Task: estimate the LAK on r²SCAN geometries result for an O atom (bonded to 3 Ga; 3.86 Å from the defect) at interstitial H (charge +1; as a hydroxyl; nearest metals Ga at 2.3 Å, Ga at 2.4 Å, Ga at 2.4 Å, Ga at 2.5 Å and Ga at 2.9 Å) in amorphous Ga₂O₃ (a-Ga₂O₃) (remark: such values missed their lab check; a learned potential made the glass).
Answer: ¹⁷O quadrupole coupling constant (C_Q) 5.03 MHz

Q: What does r2SCAN give for a complex of Si on the C site and Si on the C site in 4H-SiC (space group P6₃mc) (4H polytype, charge +2, Cs symmetry, local vibrational mode: the 2nd highest of 3, mostly of atoms other than the defect's Si, in a phonon gap) (remark: its lab check passed, but had no case like this)?
A: The isotopic shift Δν in the harmonic approximation (³⁰Si relative to ²⁸Si at the Si atom of the defect) is -2.1 cm^-1.

Q: What does PBEsol on r²SCAN geometries give for one impact of a neutral 25 eV Ar atom on β-Si3N4(0001) with 6.0 NH2 and 6.0 NH per nm², after adding 5.3 HCl per nm² (incident along the normal, on a line that passes 1.56 Å from Cl 2.5 Å above the top and 0.60 Å from H 0.7 Å above the top, slab at 0 K) (remark: not checked against measurements; a longer run might end differently; one trajectory, not a mean)?
A: The residual energy change ΔE (relaxed slab and departed species at rest minus unperturbed slab and free projectile) is 0.47 eV.

Q: What does r²SCAN+rVV10 give for the ligand transfer F* + TiCl4 → Cl* + TiFCl3, which hands Cl to a top Y atom (originally bonded to 3 O and 3 F) on fluorinated bixbyite Y2O3(111), with 3.1 F per nm² (1.94 nm² cell) (remark: the reagent may bind far more strongly at the surface's O; the saddle covers only part of the step)?
A: The ZPVE correction to the activation barrier from the adsorbed state is -0.02 eV.

Q: What does r2SCAN give for Sc:HfO₂ in the antipolar Pbca phase, 6.25 cation% Sc, with compensating V_O on 1.56% of O sites (in-plane lattice fixed to the polar phase's (111) plane at 0% biaxial strain, most stable orientation of this phase, one Hf₃₀Sc₂O₆₃ special quasirandom structure) (remark: not checked against measurements)?
A: The shortest axis of the pseudocubic unit cell is 5.017 Å, the intermediate pseudocubic lattice constant is 5.070 Å and the max(apc, bpc, cpc) is 5.239 Å.

Q: What does PBEsol on HSE06 geometries give for a complex of La replacing Hf and Ta replacing Hf in monoclinic HfO₂ (-1 charge state, S = 1/2, symmetry close to C1)?
A: The total spin population on the Hf atoms is 0.15 electrons, the total spin population on the La atoms is 0.01 electrons, the total spin population on the O atoms is 0.30 electrons and the total spin population on the Ta atoms is 0.54 electrons.

Task: estimate the optB88-vdW//rev-vdW-DF2 result for Ni(dmap)2 adsorbed on Al/Ni-terminated NiAl(110) precovered with 11.0 H per nm² (1.64 nm² cell, dmap: 1-dimethylamino-2-propoxide) (remark: the same calculation in rev-vdW-DF2 missed its lab check on clean surfaces).
Answer: energy of adsorption (negative = exothermic) -2.32 eV and adsorption energy difference from the bare surface (positive if weaker) 0.02 eV

Task: estimate the PBEsol result for the band of the antisymmetric Si-O stretch of O bonded to two Si (one mode per cell) at the reacting site after the step O-H* + SiH3(NiPr2) → O-SiH3* + HNiPr2 on α-cristobalite SiO₂(101) with a single-silanol density of 4.9 nm⁻² (1.6 nm² supercell) (remark: not checked against measurements; another conformer than in r2SCAN+rVV10; the product may have lower forms; rough, from few k-points).
Answer: infrared intensity per cell, sum of the two in-plane polarizations 91 km/mol

Task: estimate the r2SCAN result for an added Y atom in a-SiBCN (8% H) (charge state +3, averaged over the lowest-energy site in each cell) (remark: the glass is a bond-switching model; the guest binds to a flaw of the glass in some cells).
Answer: Bader charge of Y 2.15 e and net magnetic moment (spin) 0.0 Bohr magnetons

Q: What does r2SCAN give for an O atom (bonded to 2 In and 2 Zn; 3.58 Å from the defect) at an O vacancy holding two H (charge +2; as one H on metal and a hydroxyl; the missing O was bonded to 3 In and 1 Zn; nearest metals Zn at 1.7 Å, In at 2.0 Å, In at 2.6 Å, In at 3.0 Å and In at 3.6 Å) in amorphous indium-zinc oxide (1:3 In:Zn) (remark: such values missed their lab check; a learned potential made the glass)?
A: The ¹⁷O quadrupole coupling constant (C_Q) is -2.02 MHz and the electric-field-gradient (EFG) asymmetry η is 0.89.

Q: What does r2SCAN give for an In atom (bonded to 5 O; to 4 O without the defect; 2.45 Å from the defect) at interstitial H (charge +1; as a hydroxyl; nearest metals In at 2.4 Å, In at 2.6 Å, Ga at 3.0 Å, In at 3.1 Å and In at 3.3 Å) in amorphous In-Ga-Zn-O (In:Ga:Zn = 3:2:1) (remark: not checked against measurements; a learned potential made the glass; without the cell's charged background, about 0.2 eV higher per unit of positive charge; with the core hole its sign may differ)?
A: The In 1s binding energy shift in the initial-state approximation, relative to the In mean in the pristine film is 0.47 eV and the initial-state indium 1s core-electron binding energy minus that of the same atom without the defect is 0.04 eV.

Q: What does HSE06 on r²SCAN geometries give for an In atom (bonded to 6 O; 3.76 Å from the defect) at an O vacancy holding two H (charge +2; as one H on metal and a hydroxyl; the missing O was bonded to 1 In and 3 Zn; nearest metals Zn at 1.9 Å, Zn at 2.0 Å, In at 2.2 Å, Zn at 2.2 Å and Zn at 2.8 Å) in amorphous In-Zn oxide (In:Zn = 1:2) (remark: such values missed their lab check, which had only other elements; a learned potential made the glass; the sign means little, as η is near 1)?
A: The QCC C_Q for In-115 is -157 MHz.

Q: What does r²SCAN+rVV10 give for polar o-Hf₀.₅Zr₀.₅O₂ co-doped on the cation sublattice with Sc (9.38%) and V (9.38%) (unstressed, disorder represented by a single Hf₁₃Zr₁₃Sc₃V₃O₆₄ quasirandom cell)?
A: The volume per cation is 33.33 Å³ and the mean polar shift of the anions from ideal fluorite positions is 0.241 Å.

Task: estimate the ωB97X-D3(BJ) result for the gas-phase oxidative addition IrCl(CO)3 + CH4 → IrH(CH3)Cl(CO)3.
Answer: Hirshfeld atomic charge on iridium in reactant 1 0.00 e, r(C-H) for the reacting bond of reactant 2 1.10 Å, MBO(C–H) for the reacting bond in the second reactant 1.00 and Hirshfeld charge of the carbon atom in the second reactant -0.17 e

Q: What does r²SCAN+rVV10 give for the Pt(001)/P4mm-BaTiO₃(001)/Pt(001) junction in short circuit (17 cation layers with TiO₂ termination, fcc Pt coherently strained to the film in-plane, ideal abrupt interfaces, single domain, full Sn substitution of the outermost cation plane at the top interface, polarization pointing to the top interface, plane 1 at the bottom interface) (remark: not checked against measurements)?
A: The LDOS at EF (cation plane 1) is 0.11 per eV per cation, the LDOS at EF (cation plane 2) is 0.0076 per eV per cation, the LDOS at EF (cation plane 3) is 0.0047 per eV per cation, the LDOS at EF (cation plane 4) is 0.00013 per eV per cation, the LDOS at EF (cation plane 5) is 0.00013 per eV per cation and the LDOS at EF (cation plane 6) is 2.4e-06 per eV per cation.

Task: estimate the r²SCAN with HSE06 band edges result for Ru replacing Si in ZrSiO₄ (space group I4₁/amd) (remark: less sure for a partly filled d or f shell; the carriers may be the host's own; a charge may not be stable; the host's gap may be too narrow).
Answer: (3+/2+) charge transition level above the VBM 0.30 eV and (3+/2+) charge transition level below the CBM 6.14 eV

Q: What does DD-r²SCAN give for Os replacing Al in w-AlN (μ_tot(q = -1) = 2 μB, μ_tot(q = -2) = 3 μB) (remark: a lower electronic state was found; such values missed their lab check)?
A: The vertical PL energy, conduction band electron captured by the defect at q = -1 is 0.33 eV, the vertical optical ionization energy, electron to the conduction band, initial charge state -2 is 2.71 eV, the vertical optical emission energy, defect to valence band, charge -2 before capture is 3.94 eV and the E_abs for hole photoemission to the valence band from q = -1 (vertical) is 6.31 eV.

Task: estimate the PBEsol with a finer k-mesh on r²SCAN+rVV10 geometries result for a shorted capacitor of polar (Pca21) HfO2 (001) between W(110) electrodes (8 cation planes thick, bcc W strained to fit the film, abrupt single-domain model, polarization counted from cubic fluorite, with 1 O removed for each outermost cation at its top interface, polarized toward the top interface) (remark: not checked against measurements; includes any change in the interface's reconstruction).
Answer: energy relative to the stoichiometric interface (O₂ reference at 0 K, uncorrected) 4.64 eV per O removed

Task: estimate the r²SCAN+rVV10 result for an MFM capacitor at V = 0 (film: Pca21 Hf₀.₅Zr₀.₅O₂ (111), both electrodes: Ru (0001)) (6 cation planes thick, ordered alloy, hcp Ru strained to fit the film, abrupt single-domain model, polarization counted from cubic fluorite, with Zr in place of all the outermost cations at its top interface, polarized toward the top interface, planes counted from the interface that the polarization points away from) (remark: not checked against measurements).
Answer: LDOS at EF (cation plane 1) 0.091 per eV per cation, LDOS at EF (cation plane 2) 0.0053 per eV per cation, LDOS at EF (cation plane 3) 0.00026 per eV per cation, LDOS at EF (cation plane 4) 0.00034 per eV per cation, LDOS at EF (cation plane 5) 0.0061 per eV per cation and LDOS at EF (cation plane 6) 0.11 per eV per cation

Q: What does rev-vdW-DF2 give for the formation of CH₂OH* and H* from CH₃OH* on the Ir(111) slab with Cp preadsorbed at a surface density of 1.9 nm⁻² (1.61 nm² surface supercell) (remark: this method missed its lab check on clean surfaces' barriers; the layer has a lower arrangement that the search missed)?
A: The ETS − EIS, with the adsorbed reactant as initial state is 0.74 eV and the activation energy of the reverse reaction from the separately adsorbed products is 0.98 eV.

Q: What does HSE06 give for a complex of O replacing N and Si replacing B in zinc-blende BN (most favourable atomic arrangement for each defect charge) (remark: the pair may not be bound; not checked against measurements)?
A: The CTL (+2/0) referenced to the valence band edge, cell volume changed hydrostatically by -1.5% is 3.973 eV, the CTL (+2/0) referenced to the valence band edge, cell volume changed hydrostatically by +1.5% is 3.927 eV, the defect level (+2/0) above Ev with -2% biaxial strain in the (001) plane, in the energetically preferred orientation is 3.647 eV, the defect level (+2/0) above Ev with +2% biaxial strain in the (001) plane, in the energetically preferred orientation is 3.613 eV, the defect level E(+2/0) − Ev in the most stable orientation, uniaxially stressed along [110] to -1% strain is 3.820 eV and the defect level E(+2/0) − Ev in the most stable orientation, uniaxially stressed along [110] to +1% strain is 3.832 eV.

Task: estimate the r2SCAN result for monoclinic ZrO₂, space group P21/c, with La on 6.25% and W on 3.12% of cation sites (unstressed, disorder represented by a single Zr₂₉La₂WO₆₄ quasirandom cell) (remark: not checked against measurements).
Answer: energy relative to the polar o-phase (Pca2_1) -28.5 meV per formula unit

Task: estimate the HSE06 result for Ru on Ti's site in rutile TiO2 (space group P42/mnm) (net spin 2 μB at charge 0 and 1 μB at charge -1) (remark: depends on the cell's size; the host also self-traps holes; such barriers missed their lab check, and real ones can be far lower).
Answer: classical barrier for hole capture at charge state -1 (configuration-coordinate diagram) 0.72 eV and ΔEb for h⁺ capture (Marcus), initial charge state -1 0.72 eV

Task: estimate the binary-encounter-Bethe (BEB) theory on G0W0 levels//ωB97X-D3(BJ) result for gaseous MoCp2(NH2) (name: amidobis(cyclopentadienyl)molybdenum) (remark: not checked against measurements).
Answer: total electron-impact ionization cross section at the peak 36.0 Å² and energy of the electron-impact ionisation cross-section maximum 68 eV